{"formula": "hydroxylated monoclinic HfO2(-111), with 2.3 terminal OH and 2.3 bridging OH per nm²", "case": "Cl atom (bonded to Sn; one of 2 alike) of intact adsorbed SnCl4, coverage 0.76 per nm²", "xc": "r2SCAN ΔSCF on r2SCAN+rVV10 geometries", "remark": "its lab check passed, but had no case like this; a bond of the surface opens", "Cl 2p3/2 binding energy (referenced to the vacuum level of the adsorbate-free surface, calibrated to one measured line) [eV]": 203.92}
{"formula": "Ir(111), with a quarter layer of O in fcc hollows (2×2)", "case": "Cl atom (bonded to Ir of the surface; one of 3 alike) of reacted SnCl4 (split into ClSn (on Ir) and 3 × Cl (on Ir)), coverage 0.98 per nm²", "xc": "r2SCAN ΔSCF on r2SCAN+rVV10 geometries", "remark": "its lab check passed, but had no case like this; other products may be lower", "Cl 2p3/2 core-level binding energy relative to E_F (calibrated against one experimental peak) [eV]": 197.29}
{"formula": "bare Rh(111)", "case": "Cl atom (bonded to 3 Rh of the surface) of the adsorbed product of the step TaCl5 → TaCl4* + Cl*, coverage 1.01 per nm²", "xc": "RPBE ΔSCF on r2SCAN+rVV10 geometries", "remark": "its lab check passed, but had no case like this; the product may have lower forms", "Cl 2p3/2 core-level binding energy relative to E_F (calibrated against one experimental peak) [eV]": 198.60}
{"formula": "bare anatase TiO2(101)", "case": "Cl atom (bonded to Ta; 4.2 Å above the adsorbate-free surface's top heavy atom) of intact adsorbed TaCl5, coverage 0.86 per nm²", "xc": "HSE06 ΔSCF on r2SCAN+rVV10 geometries", "remark": "its lab check passed, but had no case like this", "Cl 2p3/2 binding energy (referenced to the vacuum level of the adsorbate-free surface, calibrated to one measured line) [eV]": 203.92}